Formula & Symmetry & System & Method & Remark & Energy of substitution [eV] \\
\hline
Mn$_{4}$CrSe$_{8}$ & R$\bar{3}$m, no. 166 & Cd$_{\mathrm{Mn}}$ (site 1 of 2), sublattice concentration 1/8 & PBEsol & - & 0.4 \\
Pt$_{3}$S$_{2}$Se$_{2}$Te$_{2}$ & P3m1, no. 156 & As$_{\mathrm{S}}$ (site 2 of 2), sublattice concentration 1/8 & optB88-vdW & doubtful: it includes the strain energy of another functional's geometry & 0.2 \\
In$_{3}$GaSb$_{4}$ & C2, no. 5 & Sn$_{\mathrm{Sb}}$ (site 1 of 2), sublattice concentration 1/12 & HSE06 & doubtful: it includes the strain energy of another functional's geometry & 0.2 \\
V$_{5}$Sb$_{4}$ & I4/m, no. 87 & Nb$_{\mathrm{V}}$ (12-fold site), sublattice concentration 1/15 & LDA & doubtful: it includes the strain energy of another functional's geometry & -0.3 \\
Co$_{4}$GaAl$_{3}$ & Pmmm, no. 47 & Ge$_{\mathrm{Al}}$ (site 2 of 2), sublattice concentration 1/12 & PET-OMat-S (machine-learned potential) & - & 1.0 \\
MgLa$_{3}$Al$_{2}$ & P$\bar{3}$m1, no. 164 & Zr$_{\mathrm{La}}$ (next to 4 Al and 4 Mg), sublattice concentration 1/18 & rev-vdW-DF2 & doubtful: it includes the strain energy of another functional's geometry & 0.5 \\
Ti$_{5}$ZnAl$_{2}$ & C2/m, no. 12 & Sn$_{\mathrm{Al}}$, sublattice concentration 1/8 & r2SCAN+rVV10+SOC & - & 0.3 \\
Ti3AlC2 & P63/mmc & Li substituting for Al, 1 in 8 & r2SCAN & - & 1.8 \\
Co3Si2 & P-3m1 & Sb substituting for Si, 1 in 12 & PBEsol & - & 2.4 \\
NiTe & R3m & S substituting for Te, 1 in 15 & HSE06 & - & 0.2 \\
Ba2YbNbO6 & Fm-3m & S substituting for O, 1 in 18 & BEEF-vdW & doubtful: it includes the strain energy of another functional's geometry & 3.5 \\
Cu$_{2}$ZnSiS$_{2}$Te$_{2}$ & Fmm2, no. 42 & I$_{\mathrm{Te}}$, sublattice concentration 1/8 & PBEsol & - & 0.7 \\
PdAl & P2$_{1}$3, no. 198 & As$_{\mathrm{Al}}$, sublattice concentration 1/16 & r2SCAN-L & doubtful: it includes the strain energy of another functional's geometry & 1.3 \\
Mg$_{2}$SnSiN$_{4}$ & I$\bar{4}$, no. 82 & Sb$_{\mathrm{Si}}$, doped at 1 in 4, biaxially strained by -1.5% in the (001) plane & LDA & doubtful: it includes the strain energy of another functional's geometry & 6.1 \\
tantalum(V) nitride (Ta$_{3}$N$_{5}$) & Cmcm, no. 63 & vanadium dopant on a Ta site (site 2 of 2), sublattice concentration 1/18 & r2SCAN & - & 1.6 \\
spinel magnesium orthosilicate & - & In$_{\mathrm{Mg}}$, sublattice concentration 1/16 & PBEsol & - & 5.7 \\